Calculated properties

compound & symmetry & case & functional & remark & result \\
\hline
Al3Ir & P63/mmc & V_AlV_Ir & r2SCAN + transition-state theory with r2SCAN vibrations & this method missed its lab check on diffusion in compounds; a lower path may exist; may not be converged with the cell's size; the crystal distorts easily, so it may depend on the cell & log10 of the defect's own diffusion coefficient in cm²/s at 300 °C (along c) -32.6 \\
low-cristobalite SiO2 (101) facet terminated by single silanols at 4.9/nm² & - & surface O atom (bonded to H and Si, and to Hf of the adsorbate; level with the adsorbate-free surface's top heavy atom) beside the adsorbed product of the step Hf-O-H* + HfCl4 → Hf-O-HfCl3* + HCl (earlier: HfCl4 binds at O-H and loses Cl as HCl, then H2O replaces the grafted group's Cl with OH, releasing HCl (three times)), surface coverage 0.61 nm⁻² & r2SCAN on r2SCAN+rVV10 geometries & the product may have lower forms & Bader charge of O (ground state) -1.47 e; Bader charge of O (with the core hole, counting its charge) -0.90 e \\
Ru(0001) with 4.0 Cl/nm² on the terrace & - & etch step *RuO3 + *Cl → RuO3Cl(g) (the Ru is an adatom, and takes Cl from the terrace), 1.01 nm^2 surface supercell & rev-vdW-DF2//r2SCAN+rVV10 & not checked against measurements; a higher saddle may lie on the way; a lower path may exist; the open-shell product is less sure & overall barrier (largest rise from any state to a later one, desorption included) 5.92 eV \\
antipolar Pbca phase of Hf0.5Zr0.5O2 with Al substituted on 6.25% of the cation sites and 1.56% of the O sites vacant for charge compensation & - & +3% biaxial strain relative to the polar phase's (001) plane, lowest-energy orientation for this phase, one Hf15Zr15Al2O63 SQS cell & r2SCAN+rVV10 & - & effective coordination number of O 3.3; mean bond length of O 2.136 Å \\
CHCC surface species on an MoSi2(112) slab (tetragonal, Si-terminated) & - & - & rev-vdW-DF2 & - & shortest bond from adsorbate C to surface Si 1.84 Å; shortest bond from adsorbate C to surface Mo 2.30 Å; longest C-C bond length within the adsorbate 1.38 Å; C-H bond length within the adsorbate 1.09 Å \\
the reaction CCN* → C2* + N* on Si-terminated tetragonal WSi2(112) & - & - & r2SCAN+rVV10//rev-vdW-DF2 & not checked against measurements & reaction energy (each species adsorbed separately) 0.45 eV \\
zinc-blende GeSi & F-43m & C on Si's site, ordered model, neutral, 1e20 defects/cm³ & HSE06 (partly with r2SCAN force constants) + T-matrix and Boltzmann transport & the same calculation in r2SCAN missed its lab check; the real, disordered material conducts heat much less well & mean phonon-defect scattering rate (0.5 THz) 0.0017 ns⁻¹; mean phonon-defect scattering rate (1 THz) 0.034 ns⁻¹; mean phonon-defect scattering rate (1.5 THz) 0.24 ns⁻¹; mean phonon-defect scattering rate (2 THz) 1.2 ns⁻¹; mean phonon-defect scattering rate (3 THz) 25 ns⁻¹; mean phonon-defect scattering rate (4 THz) 68 ns⁻¹ \\
cyclo[CH2CH2CH2CHCH2CH2CHCH] adsorbed on Ir(211) & - & - & rev-vdW-DF2 & - & net Bader charge on the adsorbate -0.13 e; work function change on adsorption (one adsorbate per 1.09 nm²) -1.02 eV; highest harmonic wavenumber of the adsorbate 3008 cm-1 \\
gas-phase dissociation Zr(NH2)(NMe2)2⁺ → Zr(NMe2)2 + NH2⁺ & - & - & ωB97M-V//ωB97X-D3(BJ) & not checked against measurements; a ground state's spin is unsure; spin-contaminated & dissociation energy at 0 K 10.20 eV \\
OH on the chlorinated monoclinic HfO2 (-111) surface (Cl: 2.3 terminal, 6.9 bridging per nm²) & - & non-dissociative adsorption, θ = 0.76 nm⁻² & r2SCAN+rVV10 & a bond of the surface opens & deformation energy of the surface 4.85 eV; deformation energy of the adsorbate 0.01 eV; interaction energy of the deformed adsorbate and surface -6.89 eV; nonlocal dispersion term of the adsorption energy -0.13 eV; zero-point energy change on adsorption 0.15 eV; highest harmonic wavenumber of the adsorbate 3283 cm-1 \\
gas-phase reaction Zn(CH2SiMe3)Cl → ZnCl + CH2SiMe3 & - & - & a collision-limit estimate on CCSD(T)//PBE0-D3(BJ) & not checked against measurements & log10 of an upper bound on the high-pressure rate constant in s⁻¹ (200 °C) -17.7; log10 of an upper bound on the high-pressure rate constant in s⁻¹ (300 °C) -11.3; log10 of an upper bound on the high-pressure rate constant in s⁻¹ (400 °C) -6.7 \\
amorphous indium zinc oxide with an atomic In:Zn ratio of 1:1 & - & In atom (bonded to 6 O; 2.81 Å from the defect) at interstitial H (charge +1; as a hydroxyl; nearest metals Zn at 2.4 Å, Zn at 2.6 Å, In at 2.6 Å, In at 2.8 Å and In at 3.0 Å) & LAK on r2SCAN geometries & such values missed their lab check, which had only other elements; a learned potential made the glass & quadrupole coupling C_Q of ¹¹⁵In -150 MHz \\
gas-phase dissociation FeCp⁺ → Fe + Cp⁺ & - & - & ωB97M-V//ωB97X-D3(BJ) & not checked against measurements; unsure, as CCSD(T) disagrees & dissociation energy at 0 K 4.16 eV \\
5-layer stack of BN in Ab Bc Ca Ac Cb stacking & - & atomic planes listed from the bottom, A/B/C for anions and a/b/c for cations & rev-vdW-DF2 & not checked against measurements & valence band maximum relative to the vacuum above -5.620 eV; conduction band minimum relative to the vacuum above -1.657 eV \\
second intermediate (Int2) for HF2⁻ attack on In(OH)F(H2O)-NHIn(OH)2(H2O) (a cluster representing InN) leading to In–N bond rupture in water & - & 3 further explicit waters, etchant at 1 mol/L, a path on which the metal first binds the new group; at this point: with the bond whole and a new group other than water on the metal & B3LYP-D4/C-PCM & - & In-N distance (bond to the leaving group) 2.197 Å \\
bare W(110) surface & - & reaction [S]* + Hf(NMe2)4 → NMe2* + [S]Hf(NMe2)3* (Hf(NMe2)4 = tetrakis(dimethylamido)hafnium) at a full inhibitor layer of benzenethiol (bound by PhSH → C6H5* + S* + ½ H2; 2.0 per nm²), simulation cell cross-section 1.48 nm² & r2SCAN+rVV10 & an unconfirmed saddle & Bader charge of the reacting W atom at the transition state 0.59 e; Bader charge of the reacting S atom at the transition state -0.99 e; Bader charge of the reacting Hf atom at the transition state 2.45 e; Bader charge of the reacting N atom at the transition state -1.14 e \\
the gas-phase ion-pair formation e⁻ + Nb(O)Me → NbO⁺ + CH3⁻ + e⁻ & - & - & B2GP-PLYP-D3(BJ)//ωB97X-D3(BJ) & not checked against measurements & thermochemical threshold energy at 0 K 9.72 eV \\
a-InGaZnO4 (cooling rate 3 K/ps) & - & In atom (bonded to 6 O; to 5 O without the defect; 3.53 Å from the defect) at an O vacancy holding one H (charge +1; as H on metal; the missing O was bonded to 2 In, 1 Ga and 1 Zn; nearest metals In at 2.1 Å, Zn at 2.2 Å, Ga at 2.2 Å, In at 2.8 Å and Ga at 3.3 Å) & r2SCAN meta-GGA & such values missed their lab check, which had only other elements; a learned potential made the glass; includes a lasting rearrangement of the glass & quadrupole coupling C_Q of ¹¹⁵In 353 MHz; field-gradient asymmetry η 0.65 \\
aqueous [Sn(C2H6O7P2)(H2O)3] & - & roughly square pyramidal, singlet, ligand bound by 2 phosphoryl O, protonated at alcohol O and phosphoryl O ×2; ligand, in any protonation state: 1-hydroxyethane-1,1-diphosphonate & B3LYP-D4/C-PCM with no outer waters & - & shortest bond length from Sn to the ligand's phosphoryl O 2.191 Å; longest bond length from Sn to the ligand's phosphoryl O 2.221 Å; shortest bond length from Sn to water 2.445 Å; longest bond length from Sn to water 2.778 Å \\
Si–N bond cleavage in Si(CH3)(OH)2-NHSiH3 (a cluster model of SiCN) by H3PO4 in aqueous solution & - & 3 additional explicit water molecules, 1 M etchant, associative mechanism & LC-ωPBE-D3(BJ)/SMD//B3LYP-D4 & this method missed its lab check & Gibbs energy of the reactant complex relative to the separated reactants (25 °C) 16.6 kJ/mol; Gibbs energy of the first transition state relative to the separated reactants (Si-O forms, 25 °C) 44.5 kJ/mol; Gibbs energy of the intermediate relative to the separated reactants (adduct, 25 °C) 7.1 kJ/mol; Gibbs energy of the second transition state relative to the separated reactants (Si-N breaks, 25 °C) 12.8 kJ/mol; Gibbs energy of the product complex relative to the separated reactants (25 °C) -35.6 kJ/mol \\
a 6-atom Ir cluster on monolayer MoTe2 & - & lowest heaped or upright form & r2SCAN+rVV10 & - & shortest Ir-Ir distance within the cluster 2.37 Å; shortest distance to a surface Te atom 2.49 Å; net Bader charge on the cluster -1.41 e; net Hirshfeld spin moment on the cluster 0.5 μB; adhesion energy against the free cluster frozen in this shape (positive if bound) 8.99 eV \\
4H-SiC & - & complex of hydrogen in an interstitial position and nitrogen in an interstitial position, M_tot = 1 μ_B at q = +1, M_tot = 0 μ_B at q = 0 & HISS & such values missed their lab check & emission width at 0 K (electron capture at charge +1) 0.54 eV \\
β-Si3N4 & P63/m & Ge on N's site, on the N site with 3 Si neighbours at a mean 1.73 Å, net spin 0 μB at charge +3 and 1 μB at charge +2, in a metastable form at charge +3 & HSE06 hybrid DFT & one charge is never the lowest (negative U) & transition level above valence band (+3/+2) 0.24 eV; transition level below conduction band (+3/+2) 5.53 eV \\
bare Mo(110) surface & - & reaction Mo(PhEt)2 → C16H19Mo* + H* (by C-H scission; Mo(PhEt)2 = bis(ethylbenzene)molybdenum) at a full inhibitor layer of 3-hexyne (bound by hexyne → C6H9* + ½ H2; 3.3 per nm²), simulation cell cross-section 1.54 nm² & r2SCAN+rVV10 & - & Bader charge of the reacting C atom at the transition state -0.25 e; Bader charge of the reacting H atom at the transition state -0.14 e \\
one K atom on a free-standing 1H-MoTe2 sheet with an O impurity on one Te site of the upper surface & - & in its adsorbed configuration, reached from the upper face & r2SCAN+rVV10 & - & Bader charge of K 0.88 e; Hirshfeld moment of K 0.00 μB; net spin moment 1 μB; shortest K-O distance 2.49 Å \\
HBr adsorbed on bare AlN(10-10) & - & coverage 1.08 per nm², intact & r2SCAN+rVV10 & at best metastable, as a reacted form is lower in r2SCAN+rVV10 & shortest bond from adsorbate Br to surface Al 2.62 Å; largest change in Br-H bond length on adsorption 0.023 Å \\
wurtzite GaN & - & manganese replacing gallium, orientation-averaged, defect charge -1, spin moment 5 μ_B, concentration 1·10²⁰ cm⁻³, neglecting scattering by free electrons and holes & PBEsol (partly with r2SCAN force constants) + T-matrix and Boltzmann transport & the same calculation in r2SCAN missed its lab check on dopants that give free carriers; the defect's scattering is probably a little low; leaves out scattering by the defect's spin or reorientation & reduction of the lattice thermal conductivity at 300 K 30 %; added thermal resistivity at 300 K 1.9 m K/kW \\
TiN(111), with a full layer of NH in the places of the next N & - & reaction N-H* + MoCl5 → N-MoCl4* + HCl, 0.93 nm² cell & r2SCAN+rVV10 & - & length of the new Mo-N bond in the product 2.51 Å \\
bare Cu(111) & - & reaction Hf(NMe2)4 → C8H23HfN4* + H* (by C-H scission; Hf(NMe2)4 = tetrakis(dimethylamido)hafnium) at a full inhibitor layer of pivalic acid (bound by tBuCOOH → C5H9O2* + ½ H2; 3.4 per nm²), less one molecule per cell,, 1.48 nm² cell & r2SCAN+rVV10 & not checked against measurements; no path to this product was searched; the inhibitors move aside, over an unknown barrier & reaction energy (from the separated reactants to the adsorbed products) -1.55 eV \\
the first transition state in the aqueous cleavage of the Si-O bond of Si((CH2)3NH2)(OH)2-OSiH3 (a cluster model of a low-k film or a silane's monolayer) by F⁻ & - & 3 further explicit waters, etchant at 1 mol/L, associative path; at this point: Si-F forms & ωB97M-V/SMD//B3LYP-D4 & - & Si-O Wiberg bond order (bond to the leaving group) 0.59; intrinsic atomic orbital charge on the central Si 1.78 e; intrinsic atomic orbital charge on the leaving O -1.04 e; Si-F Wiberg bond order (forming bond) 0.25 \\
CaF2 & Fm-3m & Ru on Ca's site & DD-RSH-CAM & this charge state isn't settled & distance from the Ru atom to its nearest neighbour, F (charge -2) 2.13 Å; displacement of the Ru atom from the lattice site (charge -2) 1.32 Å; distance from the Ru atom to its nearest neighbour, F (charge -3) 2.16 Å; displacement of the Ru atom from the lattice site (charge -3) 1.07 Å; distance from the Ru atom to its nearest neighbour, F (charge -4) 2.18 Å; displacement of the Ru atom from the lattice site (charge -4) 1.26 Å \\
adlayer of OH on the Si termination of C54-structured TiSi2(111) & - & cell cross-section 1.36 nm^2 & rev-vdW-DF2 & the surface itself rearranges; lies above a mixture of thinner and denser layers in rev-vdW-DF2 & work function (2.2 per nm²) 4.50 eV; mean Bader charge per adsorbate (2.2 per nm²) -0.81 e; work function (4.4 per nm²) 4.07 eV; mean Bader charge per adsorbate (4.4 per nm²) -0.82 e \\